| Formula | System | Method | Remark | Result |
|---|---|---|---|---|
| amorphous Ta₂O₅ surface with an OH density of 4.7 nm⁻² | reaction Hf(NEtMe)4 → Hf(NEtMe)3* + NEtMe* (Hf(NEtMe)4 = tetrakis(ethylmethylamido)hafnium), 1.27 nm² cell | optB88-vdW//r2SCAN+rVV10 | r2SCAN+rVV10 missed its lab check on barriers; one patch of a glass that a learned potential made; other bonds change too; the slab has a lower form | ETS − E(separated reactants) -1.56 eV |
| methylated a-SiO₂ (SiOCH model) with 2.8 Si-CH₃ and 1.4 OH per nm² | reaction O-H* + Ru(tmm)(CO)3 → O-Ru(CO)3(tmm·H)* (Ru(tmm)(CO)3 = tricarbonyl(trimethylenemethane)ruthenium) at a full inhibitor layer of butanoic acid (bound by nPrCOOH + OH* → C4H7O2* + H2O; 0.7 per nm²), 1.45 nm² cell | r2SCAN+rVV10 | not checked against measurements; one patch of a glass that a learned potential made; the slab may have a lower form | ETS − E(separated reactants) 2.03 eV; ETS − EIS, with the adsorbed state as initial state (IS) 2.60 eV; transition-state energy difference between the inhibited and uninhibited surfaces (inhibited − uninhibited, each at its best site) 1.58 eV; ΔE_rxn (separated reactants → adsorbed products) 1.08 eV |
| a-SiCN:H with 39 at.% H (modeled as Si₃₆N₂₂C₂₈H₅₄) | reaction Si-CH3 + HF → Si-F + CH4 of one molecule with one Si-CH3 bond, mean over 3 typical bonds | rev-vdW-DF2 on r2SCAN+rVV10 geometries | barely checked against measurements; the glass is a bond-switching model; probably about 0.2 eV too low, to judge by coupled cluster on molecules | E(TS) − E(free molecule) − E(empty glass) 1.43 eV; energy barrier relative to the most stable pre-reaction complex at the bond 1.64 eV |
| amorphous Al2O3 with 7.2 OH per nm² | reaction O-H* + AlMe2(OiPr) → O-AlMe(OiPr)* + CH4 (AlMe2(OiPr) = isopropoxodimethylaluminium) at a full inhibitor layer of (dimethylamino)trimethylsilane (bound by SiMe3(NMe2) + H* → SiC3H9* + C2H7N; 2.7 per nm²), 1.11 nm² cell | ωB97M-V//r2SCAN+rVV10 | not checked against measurements; one patch of a glass that a learned potential made; the slab has a lower form | ETS − E(separated reactants) -0.19 eV; ETS − EIS, with the adsorbed state as initial state (IS) 1.26 eV; transition-state energy difference between the inhibited and uninhibited surfaces (inhibited − uninhibited, each at its best site) 1.55 eV; ΔE_rxn (separated reactants → adsorbed products) -2.45 eV; overall reaction energy, separated reactants to separated products -2.29 eV |
| amorphous SiOCN network in which 11% of the atoms are hydrogen (simulation cell Si₄₀O₄₀N₁₈C₁₀H₁₄) | reaction Si-O + H2O → Si-OH + H-O of one molecule with one Si-O bond, mean over 3 typical bonds | rev-vdW-DF2 on r2SCAN+rVV10 geometries | barely checked against measurements; the glass is a bond-switching model; probably about 0.2 eV too low, to judge by coupled cluster on molecules; at some sites the attacked bond doesn't fully break | E(TS) − E(free molecule) − E(empty glass) 1.47 eV; energy barrier relative to the most stable pre-reaction complex at the bond 2.03 eV |
| amorphous HfO2 with 6.7 OH per nm² | reaction MoOF4 → MoOF3* + F*, 1.19 nm² cell | optB88-vdW//r2SCAN+rVV10 | r2SCAN+rVV10 missed its lab check on barriers; a higher saddle may lie on the way; one patch of a glass that a learned potential made; other bonds change too | ETS − E(separated reactants) -1.33 eV |
| bare Mo(110) surface | reaction Mo(C6H6)2 → C12H11Mo* + H* (by C-H scission) at a full inhibitor layer of bis(dimethylamino)dimethylsilane (bound by SiMe2(NMe2)2 → SiC6H17N2* + ½ H2; 2.0 per nm²), 1.54 nm² cell | rev-vdW-DF2//r2SCAN+rVV10 | not checked against measurements; a structure isn't fully relaxed; an unconfirmed saddle; the inhibitors move aside, over an unknown barrier | ETS − E(separated reactants) 1.43 eV; transition-state energy difference between the inhibited and uninhibited surfaces (inhibited − uninhibited, each at its best site) 4.36 eV |
| hydrogenated amorphous silicon carbide (SiC:H) with 42% H (modelled as Si40C44H60) | reaction Si-C + H2O → Si-OH + H-C of one molecule with one Si-C bond, at one 1.92 Å bond picked for a low transition state, with the attacked Si bonded to 1 H and 3 C, and the leaving C to 4 Si at angles of 82°, 110° and 130° to the bond | r2SCAN+rVV10 | barely checked against measurements; the glass is a bond-switching model; probably about 0.2 eV too low, to judge by coupled cluster on molecules | E(TS) − E(free molecule) − E(empty glass) 0.98 eV; energy barrier relative to the most stable pre-reaction complex at the bond 0.96 eV |